Calculations on La4B2N5 (No. 12) with r2SCAN yield a N 2p electron count per atom (filled states) of 3.9 and a barycentre of the filled part of the N 2p band referenced to the Fermi energy of -3.30 eV.
Calculations on SbTeSe3 (No. 11) with r2SCAN+rVV10 yield a density ρ of 5.09 g/cm3.
With r2SCAN, we obtain for Mg3P2 (No. 167) an average partial charge on magnesium by Bader partitioning of 1.63 e and an average partial charge on phosphorus by Bader partitioning of -2.44 e.
Calculations on C8H20Br2CoN4O4 (No. 14) with r2SCAN+rVV10 yield a V_zz at the Co nucleus of 10.7 ×10²¹ V/m², an EFG asymmetry parameter η at the Co site of 0.42, a modulus of the cobalt nuclear quadrupole coupling e²Qq/h of 108 MHz, a maximum cobalt nuclear quadrupole resonance (NQR) frequency of 22.8 MHz, a V_zz at the Br nucleus of 11.0 ×10²¹ V/m² and an EFG asymmetry parameter η at the Br site of 0.29.
With r2SCAN+rVV10, we obtain for C11H12Cl2 (No. 2) an elastic constant C45 of 0.5 GPa, an elastic constant C46 of -1.8 GPa and an elastic constant C56 of -0.9 GPa.
Calculations on La2Rh5P2 (No. 123) with r2SCAN yield a mean ε2 over 800–2500 nm (interband only, no Drude term) of 39.
With HSE06, we obtain for TaTe3 (No. 63) a computed band gap of 0.00 eV.
Calculations on HgAuO2 (No. 2) with r2SCAN yield a hole eff. mass (8° from [01−1]) of 0.73 mₑ, a hole eff. mass (27° from [110]) of 1.3 mₑ and a hole eff. mass (13° from [1−1−1]) of 1.8 mₑ.
With r2SCAN, we obtain for Ca3Au2Zn2P4 (No. 164) an electronic density of states N(E_F) with SO coupling of 0.06 per eV per atom.
With r2SCAN, we obtain for Sr2Mg6IrPt (No. 225) a CIELAB lightness of 75, an a* of 0.00, a CIE 1976 b* coordinate of -4 and a C* (CIELAB color) of 4.
With r2SCAN, we obtain for Zr2Zn2In (No. 65) a plasma energy of 3.34 eV, a v_F,rms of 4.26 ×10⁵ m/s, a ρλ of 19.4 ×10⁻¹⁶ Ω m², a minimum plasma frequency of 3.03 eV, a ħω_p (max) of 3.76 eV and a figure of merit ρλ along the optimal transport axis of 15.6 ×10⁻¹⁶ Ω m².
With r2SCAN, we obtain for Ca2CuAuP2 (No. 187) an interband part of Im ε(ω) at a photon energy of 0.5 eV of 7.3, an interband part of Im ε(ω) at a photon energy of 0.75 eV of 3.0, an interband part of Im ε(ω) at a photon energy of 1 eV of 3.2, an interband part of Im ε(ω) at a photon energy of 1.25 eV of 2.7, an interband part of Im ε(ω) at a photon energy of 1.5 eV of 2.5 and an interband part of Im ε(ω) at a photon energy of 2 eV of 15.
Calculations on C6H4N2S2 (No. 19) with r2SCAN+rVV10 yield a C 2p electron count per atom (filled states) of 2.7, a normalized first moment of the occupied C 2p projected density of states about the VBM of -5.36 eV, a H 1s electron count per atom (filled states) of 0.7, a normalized first moment of the occupied H 1s projected density of states about the VBM of -6.82 eV, a N 2p electron count per atom (filled states) of 3.5 and a normalized first moment of the occupied N 2p projected density of states about the VBM of -3.82 eV.
With r2SCAN, we obtain for Na2MnTiS4 (P2/m) a density of states at the Fermi energy of 0.17 per eV per atom.
Calculations on Hf3Zr3AuSb2 (P-62m) with r2SCAN yield a density of states at the Fermi energy of 0.55 per eV per atom.
With r2SCAN+rVV10 shifted to the HSE06 gap, we obtain for HgAlTeBr (No. 156) a long-wavelength refractive index of 2.37, a high-frequency dielectric constant of 5.60, a RI at 589 nm of 2.56, a birefringence Δn at long wavelengths of 0.052, a 589 nm birefringence of 0.089 and an Abbe number of 8.2.
Calculations on YSn (No. 62) with r2SCAN yield an interband part of Im ε(ω) at a photon energy of 3 eV of 15 and an interband part of Im ε(ω) at a photon energy of 5 eV of 9.3.
With r2SCAN+rVV10, we obtain for La4CBi2 (No. 139) a barycentre of the filled part of the Bi 6s band referenced to the Fermi energy of -11.01 eV, a Bi 6p electron count per atom (filled states) of 3.7 and a barycentre of the filled part of the Bi 6p band referenced to the Fermi energy of -2.57 eV.
With r2SCAN, we obtain for Ca2GaGe3 (Cm) a wavelength of the reflectance dip of 500 nm and a reflectivity at the bottom of the spectral dip of 52 %.
Calculations on Pb2CuPaS5 (No. 36) with r2SCAN shifted to the HSE06 gap yield a long-wavelength refractive index of 2.88, a high-frequency dielectric constant of 8.28, a RI at 589 nm of 3.28, a birefringence Δn at long wavelengths of 0.227, a 589 nm birefringence of 0.390 and an E_onset (direct absorption, α = 1/μm) of 2.16 eV.
Calculations on La4GeP2 (No. 63) with r2SCAN+rVV10 yield an elastic constant C11 of 112 GPa, an elastic constant C12 of 47.7 GPa, an elastic constant C13 of 32.6 GPa, an elastic constant C22 of 86.9 GPa, an elastic constant C23 of 48.8 GPa and an elastic constant C33 of 85.0 GPa.
With r2SCAN, we obtain for KB5O7(OH)2 (No. 14) a first-neighbor distance r(H–O) of 0.97 Å, a first-neighbor distance r(B–O) of 1.34 Å and a first-neighbor distance r(K–O) of 2.66 Å.
With r2SCAN+U, we obtain for InCrMo2O8 (No. 164) a convex hull distance ΔE_hull of 168 meV/atom and a density ρ of 4.04 g/cm3.
With r2SCAN, we obtain for La11In6Ge4 (No. 139) an In 5p electron count per atom (filled states) of 2.1, a barycentre of the filled part of the In 5p band referenced to the Fermi energy of -1.43 eV, a Ge 4s electron count per atom (filled states) of 1.4, a barycentre of the filled part of the Ge 4s band referenced to the Fermi energy of -7.68 eV, a Ge 4p electron count per atom (filled states) of 3.0 and a barycentre of the filled part of the Ge 4p band referenced to the Fermi energy of -1.51 eV.